Calculated properties

[HSE06 on r2SCAN geometries] heavily doped BP (F-43m) with 1.56% substitution of P by Ge ([Ge] = 6.7×10²⁰ cm⁻³), regularly spaced neutral dopants, constrained to the pristine r2SCAN cell, no SO coupling (remark: this method missed its lab check): computed doping-induced band gap change between the host-like band edges = -0.129 eV
[LAK on r2SCAN+rVV10 geometries] Cl-substituted 2H-WS2 (P63/mmc, 6.25% of the S sublattice, 2.3×10²¹ dopants/cm³), bulk layered material, dopants in the neutral charge state, periodically repeated, pristine-host r2SCAN+rVV10 cell, 3m point symmetry at the dopant site, without SOC (remark: the same calculation in HSE06 missed its lab check; another form is close in energy, and other methods may prefer it; its carriers are neither clearly free nor bound): computed doping-induced band gap change between the host-like band edges = -0.146 eV
[HSE06 on r2SCAN geometries] MgZnO2 in space group Pmc2₁ doped to 1.3×10²¹ cm⁻³ with Ce on the Zn sublattice (6.25% of sites), ordered alloy, periodic dopants in charge state q = 0, undoped lattice parameters from r2SCAN, w/o SOC (remark: this method missed its lab check): computed doping-induced band gap change between the host-like band edges = -0.063 eV
[r²SCAN] rutile GeO2 (P42/mnm) doped with Sn on 2.08% of the Ge sites (7.5×10²⁰ cm⁻³), regularly spaced neutral dopants, constrained to the pristine r2SCAN cell, no SO coupling (remark: the same calculation in HSE06 missed its lab check): computed doping-induced band gap change between the host-like band edges = 0.049 eV
[r²SCAN] H-substituted anatase TiO2 (I41/amd) ([H] = 9.1×10²⁰ cm⁻³, 1.56% of O sites), regularly spaced neutral dopants, constrained to the pristine r2SCAN cell, no SO coupling (remark: the same calculation in HSE06 missed its lab check): computed doping-induced band gap change between the host-like band edges = 0.087 eV
[TASK on r2SCAN geometries] rutile GeO2 (P42/mnm) doped with H on 3.12% of the O sites (2.2×10²¹ cm⁻³), regularly spaced neutral dopants, constrained to the pristine r2SCAN cell, no SO coupling (remark: the same calculation in HSE06 missed its lab check; its carriers are neither clearly free nor bound): computed doping-induced band gap change between the host-like band edges = 0.405 eV
[HSE06 on r2SCAN geometries] cubic SrTiO3 (Pm-3m) with Ce on 12.5% of the Ti sites (2.1×10²¹ cm⁻³), periodic array of neutral dopants, at the undoped r2SCAN lattice, no spin-orbit coupling (remark: this method missed its lab check; forms that distort the whole host were lower; other states lie between the host-like edges): computed doping-induced band gap change between the host-like band edges = 0.190 eV
[LAK on r2SCAN+rVV10 geometries] 2H-MoSe2 (P63/mmc) with a substitutional Os_Mo density of 6.7×10²⁰ cm⁻³ (4.17% of the Mo sublattice), layered bulk, q = 0 dopants in a periodic supercell, cell fixed at the host r2SCAN+rVV10 lattice, dopant site mm2, spin-orbit coupling not included (remark: not checked against measurements; another form is close in energy, and other methods may prefer it; other states lie between the host-like edges): computed doping-induced band gap change between the host-like band edges = 0.009 eV
[TASK on r2SCAN geometries] Zn2SnO4 (P4122) with Ti on 3.12% of the Zn sites (7.7×10²⁰ cm⁻³), periodic array of neutral dopants, site beside 6 O, at the undoped r2SCAN lattice, no spin-orbit coupling (remark: the same calculation in HSE06 missed its lab check): computed doping-induced band gap change between the host-like band edges = -0.016 eV
[r²SCAN] InAlP2, P-4m2 phase, with 1.56% of P replaced by O (3.4 × 10^20 cm^-3), ordered alloy, periodic dopants in charge state q = 0, undoped lattice parameters from r2SCAN, w/o SOC (remark: not checked against measurements; other states lie between the host-like edges): computed doping-induced band gap change between the host-like band edges = 0.060 eV
[TASK on r2SCAN geometries] F-43m phase of GaP with Te-for-P substitution at 6.25% of the P positions (doping level 1.5×10²¹ cm⁻³), regularly spaced neutral dopants, constrained to the pristine r2SCAN cell, no SO coupling (remark: the same calculation in HSE06 missed its lab check): computed doping-induced band gap change between the host-like band edges = -0.145 eV
[LAK on r2SCAN+rVV10 geometries] 2H-MoTe2 (P63/mmc) with a substitutional Ti_Mo density of 5.4×10²⁰ cm⁻³ (4.17% of the Mo sublattice), layered bulk, q = 0 dopants in a periodic supercell, cell fixed at the host r2SCAN+rVV10 lattice, dopant site mm2, spin-orbit coupling not included (remark: not checked against measurements; another form is close in energy, and other methods may prefer it; other states lie between the host-like edges): computed doping-induced band gap change between the host-like band edges = -0.069 eV
[TASK on r2SCAN geometries] α-phase Ga2O3 (R-3c) where Ti occupies 1.56% of the Ga sites, dopant density 6.5 × 10²⁰ cm⁻³, neutral dopants repeated periodically, r2SCAN lattice constants of the undoped host, site symmetry 1, SOC neglected (remark: the same calculation in HSE06 missed its lab check; another form is close in energy, and other methods may prefer it; other states lie between the host-like edges): computed doping-induced band gap change between the host-like band edges = 0.060 eV
[LAK on r2SCAN geometries] GaAlAs2 (P-4m2) at a substitutional Be doping level of 1.4×10²¹/cm³ (12.5% of Ga positions), ordered alloy, periodic dopants in charge state q = 0, undoped lattice parameters from r2SCAN, w/o SOC (remark: the same calculation in HSE06 missed its lab check): computed doping-induced band gap change between the host-like band edges = 0.057 eV
[LAK on r2SCAN geometries] SrTiO3 in the cubic Pm-3m structure with 12.5% of the Ti atoms replaced by Nb (2.1×10²¹ cm⁻³), regularly spaced neutral dopants, constrained to the pristine r2SCAN cell, no SO coupling (remark: the same calculation in HSE06 missed its lab check; forms that distort the whole host were lower): computed doping-induced band gap change between the host-like band edges = 0.142 eV
[LAK on r2SCAN geometries] Ge-doped InN (P63mc, 6.25% of In sites substituted, 2.0×10²¹ cm⁻³), regularly spaced neutral dopants, constrained to the pristine r2SCAN cell, no SO coupling (remark: the same calculation in HSE06 missed its lab check): computed doping-induced band gap change between the host-like band edges = -0.181 eV
[HSE06 on r2SCAN geometries] F-43m phase of GaP with Mg-for-Ga substitution at 6.25% of the Ga positions (doping level 1.5×10²¹ cm⁻³), regularly spaced neutral dopants, constrained to the pristine r2SCAN cell, no SO coupling (remark: this method missed its lab check): computed doping-induced band gap change between the host-like band edges = -0.017 eV
[r²SCAN] chlorine-doped P6₃mc GaN with 1.39% substitution on the nitrogen sublattice (6.1×10²⁰ dopant atoms/cm³), regularly spaced neutral dopants, constrained to the pristine r2SCAN cell, no SO coupling (remark: the same calculation in HSE06 missed its lab check): computed doping-induced band gap change between the host-like band edges = -0.026 eV
[HSE06 on r2SCAN geometries] BP (F-43m) with Si on 6.25% of the B sites (2.7×10²¹ cm⁻³), periodic array of neutral dopants, at the undoped r2SCAN lattice, no spin-orbit coupling (remark: this method missed its lab check): computed doping-induced band gap change between the host-like band edges = -0.179 eV
[TASK on r2SCAN geometries] Zn2SnO4 (P4122) doped to 1.5×10²¹ cm⁻³ with Si on the Sn sublattice (12.5% of sites), regularly spaced neutral dopants, constrained to the pristine r2SCAN cell, no SO coupling (remark: the same calculation in HSE06 missed its lab check; other states lie between the host-like edges): computed doping-induced band gap change between the host-like band edges = 0.017 eV
[TASK on r2SCAN geometries] heavily doped BAs (F-43m) with 1.56% substitution of B by Sn ([Sn] = 5.7×10²⁰ cm⁻³), regularly spaced neutral dopants, constrained to the pristine r2SCAN cell, no SO coupling (remark: the same calculation in HSE06 missed its lab check): computed doping-induced band gap change between the host-like band edges = -0.068 eV
[HSE06 on r2SCAN geometries] heavily doped AlAs (F-43m) with 3.12% substitution of Al by Ge ([Ge] = 6.8×10²⁰ cm⁻³), regularly spaced neutral dopants, constrained to the pristine r2SCAN cell, no SO coupling (remark: not checked against measurements; other states lie between the host-like edges): computed doping-induced band gap change between the host-like band edges = -0.007 eV, computed E_g between filled and empty bands (doped supercell, sampled k-points) = 0.056 eV
[LAK on r2SCAN geometries] Zn2SnO4 (P4122) doped to 3.1×10²¹ cm⁻³ with Ce on the Sn sublattice (25% of sites), regularly spaced neutral dopants, constrained to the pristine r2SCAN cell, no SO coupling (remark: the same calculation in HSE06 missed its lab check; other states lie between the host-like edges): computed doping-induced band gap change between the host-like band edges = 0.330 eV
[LAK on r2SCAN geometries] heavily doped InP (F-43m) with 1.56% substitution of In by Tl ([Tl] = 3.1×10²⁰ cm⁻³), periodic doping, neutral charge state, lattice vectors held at pristine r2SCAN+rVV10 values, SOC off (remark: the same calculation in HSE06 missed its lab check): computed doping-induced band gap change between the host-like band edges = -0.044 eV
[HSE06 on r2SCAN geometries] SrTiO3 in the cubic Pm-3m structure with 6.25% of the Ti atoms replaced by Sb (1.0×10²¹ cm⁻³), regularly spaced neutral dopants, constrained to the pristine r2SCAN cell, no SO coupling (remark: this method missed its lab check; forms that distort the whole host were lower): computed doping-induced band gap change between the host-like band edges = 0.164 eV
[r²SCAN] ZnTe (F-43m) with As on 3.12% of the Te sites (5.6×10²⁰ cm⁻³), periodic array of neutral dopants, at the undoped r2SCAN+rVV10 lattice, no spin-orbit coupling (remark: the same calculation in HSE06 missed its lab check): computed doping-induced band gap change between the host-like band edges = -0.056 eV
[LAK on r2SCAN geometries] heavily doped InP (F-43m) with 1.56% substitution of P by N ([N] = 3.1×10²⁰ cm⁻³), periodic doping, neutral charge state, lattice vectors held at pristine r2SCAN+rVV10 values, SOC off (remark: the same calculation in HSE06 missed its lab check): computed doping-induced band gap change between the host-like band edges = -0.350 eV
[TASK on r2SCAN geometries] Ge-substituted diamond (Fd-3m, Ge/(Ge+C) = 3.12%, Ge content 5.5×10²¹ cm⁻³), regularly spaced neutral dopants, constrained to the pristine r2SCAN cell, no SO coupling (remark: the same calculation in HSE06 missed its lab check): computed doping-induced band gap change between the host-like band edges = -0.329 eV
[LAK on r2SCAN geometries] heavily doped InSb (F-43m) with 1.56% substitution of Sb by Bi ([Bi] = 2.3×10²⁰ cm⁻³), periodic doping, neutral charge state, lattice vectors held at pristine r2SCAN+rVV10 values, SOC off (remark: the same calculation in HSE06 missed its lab check): computed doping-induced band gap change between the host-like band edges = -0.025 eV
[LAK on r2SCAN geometries] rutile GeO2 (P42/mnm) doped with Nb on 4.17% of the Ge sites (1.5×10²¹ cm⁻³), regularly spaced neutral dopants, constrained to the pristine r2SCAN cell, no SO coupling (remark: not checked against measurements; other states lie between the host-like edges): computed doping-induced band gap change between the host-like band edges = 0.232 eV
[r2SCAN on r2SCAN+rVV10 geometries] N-substituted 2H-MoTe2 (P63/mmc, 6.25% of the Te sublattice, 1.6×10²¹ dopants/cm³), layered bulk, neutral dopants in a periodic supercell, undoped r2SCAN+rVV10 lattice parameters, without SOC (remark: not checked against measurements): computed doping-induced band gap change between the host-like band edges = 0.485 eV
[TASK on r2SCAN geometries] AlAs (F-43m) with Be on 1.56% of the Al sites (3.4×10²⁰ cm⁻³), periodic array of neutral dopants, at the undoped r2SCAN lattice, no spin-orbit coupling (remark: the same calculation in HSE06 missed its lab check): computed doping-induced band gap change between the host-like band edges = -0.024 eV